Compound & Space group & Case & Method & Remark & Result \\
\hline
α-cristobalite SiO$_2$(101) slab bearing 4.9 single silanols (≡Si-OH) per square nanometer of surface & - & band of the O-H stretch of OH bonded to Hf (the 2nd highest in wavenumber of 3 such; one mode per cell) at the reacting site before the step Hf-O-H* + SiH3(NiPr2) → Hf-O-SiH3* + HNiPr2 (earlier: HfCl4 binds at O-H and loses Cl as HCl, then H2O replaces the grafted group's Cl with OH, releasing HCl (three times)), 1.6 nm² cell & GGA-PBEsol & not checked against measurements & infrared intensity (per cell, field normal to the surface) 1.2 km/mol \\
CHCHCO adsorbed on Cu(111) & - & - & rev-vdW-DF2 & - & shortest bond from adsorbate C to surface Cu 2.00 Å; longest C-H bond length within the adsorbate 1.11 Å; longest C-C bond length within the adsorbate 1.47 Å; C-O bond length within the adsorbate 1.21 Å \\
polar o-phase (Pca21) ZrO$_2$ (001) film with 12 layers of metal ions and vacuum on both sides & - & polar axis c, with 1 × (F⁻ added on the positive face and O replaced by F on the negative face) per 27 Å² cell & r²SCAN+rVV10 & not checked against measurements & effective coordination number in cation layer 7 (counted from the polarization's positive face) 6.8; effective coordination number in cation layer 8 (counted from the polarization's positive face) 6.8; effective coordination number in cation layer 9 (counted from the polarization's positive face) 6.8; effective coordination number in cation layer 10 (counted from the polarization's positive face) 6.8; effective coordination number in cation layer 11 (counted from the polarization's positive face) 6.6; effective coordination number in cation layer 12 (counted from the polarization's positive face) 5.7 \\
SiH4 adsorbed on Ge(111), with one H on each top Ge atom & - & coverage 0.80 per nm², intact & r²SCAN+rVV10 & - & net Bader charge on the adsorbate -0.01 e; vacuum level shift on adsorption 0.01 eV \\
an adlayer of atomic O on Al-terminated Al3Ti(110) & - & 1.4 nm² cell & RPBE//rev-vdW-DF2 & not checked against measurements; lies above a mixture of thinner and denser layers in rev-vdW-DF2 & mean formation energy per adsorbate (2.1 per nm², against O2(g)) -3.78 eV; mean formation energy per adsorbate (4.3 per nm², against O2(g)) -3.70 eV; mean formation energy per adsorbate (6.4 per nm², against O2(g)) -3.68 eV \\
an O vacancy holding two H in amorphous In-Ga-Zn oxide (In:Ga:Zn = 1:2:1) & - & mean over sites & HSE06 (relaxed in HSE06) & a learned potential made the glass; not checked against measurements & reaction energy per H of filling the vacancy from H2 gas (negative if favourable) (charge 0 when empty and 0 when filled, Fermi level at the conduction band minimum) 0.14 eV; reaction energy per H of filling the vacancy from H2 gas (negative if favourable) (charge +2 when empty and 0 when filled, Fermi level at the conduction band minimum) -0.14 eV \\
In-Ga-O in the amorphous phase (In:Ga at. ratio 3:1) & - & In atom (bonded to 6 O; 3.19 Å from the defect) at interstitial H (charge -1; as a hydroxyl; nearest metals In at 2.6 Å, In at 2.6 Å, In at 3.2 Å, Ga at 3.2 Å and In at 3.3 Å) & HSE06 on r²SCAN geometries & such values missed their lab check, which had only other elements; a learned potential made the glass; it may ionize in a larger cell; metals trap two of the electrons, and in HSE06 such forms are almost never as stable as charge +1 & quadrupole coupling C_Q of ¹¹⁵In -195 MHz \\
isolated neutral Li–In atom pair & - & lowest electronic state found, relative to the separate atoms & scalar-relativistic PBE0 & not checked against measurements & interaction energy (0.35 Å apart) 862.8 eV; interaction energy (0.4 Å apart) 609.4 eV; interaction energy (0.45 Å apart) 444.1 eV; interaction energy (0.5 Å apart) 333.1 eV; interaction energy (0.6 Å apart) 200.3 eV; interaction energy (0.7 Å apart) 125.5 eV \\
ruthenium monoaluminide & Pm$\bar{3}$m & Vac$_\text{Al}^{0}$ center, reconstructed, with one Ru atom moved from its own site to a site of Al, removed Al referred to the pure element & PBEsol on rescaled r²SCAN geometries & not checked against measurements & formation energy 3.8 eV \\
monoclinic hafnium dioxide & P2$_1$/c & Vac$_\text{O}$–S$_\text{O}$ pair, charge +2, on the O site with 3 Hf at 2.04 to 2.14 Å, atom: Hf with 5 O at 2.02 to 2.17 Å and 1 S at 2.43 Å, 2.3 Å from the defect & HSE06 ΔSCF on r²SCAN geometries & such values missed their lab check, which had only other elements; the frozen core may make Hf's shifts 10 to 20% too large & core-level Hf 4f binding-energy shift (relative to the perfect crystal) 0.42 eV \\
cobalt disilicide(553) slab & - & fluorite structure, unreconstructed, terrace ending in a whole Si-Co-Si layer, vicinal to (111), third lowest-energy edge termination in PBEsol at midway chemical potentials, whose least coordinated atom is Co with 4 neighbours, with 1 fewer Si atom per period than the crystal and its terraces would have & RPBE on rescaled PBEsol geometries & not checked against measurements & surface energy (chemical potentials midway between the pure elements' limits) 1.7 J/m2 \\
silicon-rich amorphous SiN:H network in which H makes up 13% of the atoms (Si$_{52}$N$_{56}$H$_{16}$ cell) & - & reaction Si-Si + HF → Si-F + H-Si of one molecule with one Si-Si bond, at one 2.56 Å bond picked for a low transition state, with the attacked Si bonded to 1 H, 2 N and 1 Si, and the leaving Si to 1 N and 3 Si at angles of 89°, 118° and 126° to the bond & r²SCAN on r²SCAN+rVV10 geometries & barely checked against measurements; the glass is a bond-switching model; other bonds change too; probably about 0.2 eV too low, to judge by coupled cluster on molecules; the highest of 4 saddles; a higher saddle may lie on the way & transition-state energy (relative to the free gas and the empty glass) 0.36 eV; activation barrier (from the molecule's lowest state beside the bond) 0.94 eV \\